DFT results

[ωB97M-V//ωB97X-D3(BJ)] reaction Pt(CO)2(OH2)⁺(g) → Pt(CO)(OH2)⁺(g) + CO(g) (remark: not checked against measurements; a structure keeps a stray imaginary mode): dissociation energy (T = 0 K) = 0.94 eV